DFT results

At the r2SCAN on r2SCAN+rVV10 geometries level, a Cl atom (bonded to Ir of the surface) of reacted SiH2Cl2 (split into ClHSi (on Ir and O), OH (with O from the slab, with no bond to the surface) and Cl (on Ir)) on O-covered Ir(111) (0.25 ML, fcc sites, 2×2) (coverage 0.98 per nm²) (remark: other products may be lower) shows a ground-state Bader charge of Cl of -0.45 e, a Bader charge on Cl in the core-hole state, including the charge of the hole of 0.03 e and a ΔN_Bader of the adsorbate (core-hole state minus ground state, overestimates charge transfer) of 0.60. At the optB88-vdW//rev-vdW-DF2 level, the surface reaction Al(N(CH3)2)3F(ads) → Al(N(CH3)2)3(ads) + F(ads) on Al3Ta(110) with Al termination (remark: this method puts whole depositions too far uphill) shows a reaction energy with each species adsorbed separately of -0.04 eV. According to r2SCAN-D4/SMD//B3LYP-D4, Ge-Ge scission by H2O(l) (Ge model cluster: GeH(GeH3)2-GeH3) (3 further explicit waters, in pure water, direct path with no adduct) (remark: this method missed its lab check; the change with temperature is unreliable; rough, as its top isn't a saddle; ωB97M-V's barriers for Ge and SiGe are far above those from measured etch rates) has a log₁₀(k_TST/s⁻¹) per bond (pure H₂O, 80 °C) of -14.2 and a log₁₀(k_TST/s⁻¹) per bond (pure H₂O, 160 °C) of -10.5. According to LAK with a full core hole on r2SCAN geometries, an O atom (of a hydroxyl; neighbours Ga at 2.04 Å (which has 5 O), Ga at 2.07 Å (5 O), Zn at 2.13 Å (5 O); H at 0.974 Å; 0.97 Å from the defect) at interstitial H (charge +1; as a hydroxyl; nearest metals Ga at 2.3 Å, Zn at 2.4 Å, Ga at 2.5 Å, Ga at 2.9 Å and In at 3.3 Å) in amorphous oxide with a metal composition of In:Ga:Zn = 2:1:2 (remark: such values missed their lab check; a learned potential made the glass; includes a lasting rearrangement of the glass) has an E_onset(with defect) − E_onset(without defect) for the same atom's O K-edge absorption of 1.87 eV and a change in oxygen K-edge X-ray absorption centroid energy from that of the same atom without the defect of 1.15 eV. At the r2SCAN+rVV10 level, one Kr atom in vitreous Si2N2O (at one cell's lowest site, centred 2.4 Å from the nearest atom of the undisturbed glass, closest contact Kr to O 2.65 Å, at rest) (remark: a learned potential made the glass) shows a highest harmonic vibrational wavenumber of the guest in the rigid glass of 180 cm^-1, a 2nd highest guest harmonic frequency in the frozen-host approximation of 140 cm^-1 and a 3rd highest guest harmonic frequency in the frozen-host approximation of 70 cm^-1. At the DD-PBE0 on HSE06 geometries level, Co_In in cubic In2O3 (charge +1, spin 1/2, on the In site with 6 O at a mean 2.18 Å, about S6 symmetry, nucleus: O with 1 Co at 1.94 Å and 3 In at 2.22 to 2.27 Å, 1.94 Å from the atom with the most spin, mean of 6 alike) shows an isotropic ¹⁷O hyperfine constant A_iso of -1.91 MHz, an A_dip(¹⁷O) (A∥ = A_iso + 2A_dip) of 10.2 MHz, a ¹⁷O quadrupole coupling constant of -5.77 MHz and a spin-up minus spin-down electron count in the atom's Voronoi cell of -0.049 electrons. According to DFT-r2SCAN, InGaZnO4 (R3m) with Hf on 11.1% of the In sites (1.4×10²¹ cm⁻³) (crystal with Ga and Zn in separate layers, periodic array of neutral dopants, at the undoped r2SCAN lattice, site symmetry m, no spin-orbit coupling) (remark: not checked against measurements; another form is close in energy, and other methods may prefer it) has a free electrons per dopant of 1. According to DFT-r2SCAN, an extra Ru atom in borophosphosilicate glass with three B and two P to 14 Si (charge 0, mean over cells' lowest sites) (remark: this method missed its lab check; the glass is a bond-switching model) has a separation of the ruthenium atom from its closest neighbor of 1.95 Å.